Simulation summary

compound & symmetry & case & theory & remark & result \\
\hline
C$_{16}$H$_{8}$Br$_{2}$As$_{2}$O$_{2}$ & P2$_{1}$/c & - & HSE06+D3 & doubtful: the cells may differ in a second way, such as a distortion that only some of them made, so their differences needn't come from the stated change & calculated lowest direct bandgap 1.239 eV \\
La$_{3}$AsS$_{3}$ & P2$_{1}$/m & +0.8% strain applied along the [001] axis & SCAN0 & - & calculated lowest direct bandgap 1.723 eV \\
BaScAuSe3 & P21/m & - & PBEsol & - & calculated lowest direct bandgap 0.207 eV \\
In$_{3}$Ga$_{4}$BN$_{8}$ & P3m1 & - & PBEsol & - & calculated lowest direct bandgap 0.299 eV \\
CsCdCl$_{2}$Br & P4/mmm & - & CAM-B3LYP & - & calculated lowest direct bandgap 5.773 eV; shear modulus (VRH average) 14.77 GPa; Hill-averaged Young's modulus 38.41 GPa; elastic stiffness constant C$_{11}$ 55.78 GPa; elastic stiffness constant C$_{12}$ 23.49 GPa; elastic stiffness constant C$_{13}$ 19.37 GPa \\
Na4SrTe2F2 & P4/mmm & - & HSE06@PBE & - & calculated lowest direct bandgap 1.577 eV \\
C$_{2}$H$_{2}$N$_{2}$S & Pnma & - & HSE06+D3(BJ) & - & calculated lowest direct bandgap 3.173 eV; direction-averaged hole mass m$_{h}$ (harmonic mean) 3.300 m₀ \\
C4H10N4O2 & P-1 & at 1 GPa & rVV10 & doubtful: the cells may differ in a second way, such as a distortion that only some of them made, so their differences needn't come from the stated change & calculated lowest direct bandgap 4.788 eV \\
In$_{4}$AlP$_{3}$Sb$_{2}$ & Imm2 & - & r²SCAN50 & - & calculated lowest direct bandgap 2.941 eV \\
lithium cadmium telluride Li$_{2}$CdTe$_{2}$ & P2$_{1}$/m & at 1 gigapascals & PBE0 & - & calculated lowest direct bandgap 2.183 eV \\
radium nickel chloride RaNiCl$_{6}$ & R-3m & - & r²SCANh & - & calculated lowest direct bandgap 0.951 eV \\
RuAl2 & Fddd & -2% biaxial strain in the (001) plane & HSE06 & - & calculated lowest direct bandgap 1.795 eV; total energy per atom referenced to zero strain 14.18 meV atom⁻¹; mean in-plane stress (negative in compression) -8.736 GPa \\